When the band of the Si-O stretch of OH bonded to Hf and Si (one mode per cell) at the reacting site after the step O-HfBr3* + H → O-HfBr2* + HBr (earlier: HfBr4 binds at O-H and loses Br as HBr) on OH-terminated α-cristobalite SiO2(101) with 4.9 single Si-OH groups per nm² (cell area 1.6 nm²) is calculated with r2SCAN+rVV10 (remark: such values missed their lab check in r2SCAN+rVV10; the product may have lower forms; less sure, as it couples to atoms that were held), the harmonic wavenumber is 813 cm-1 and the harmonic wavenumber with D in place of H is 798 cm-1.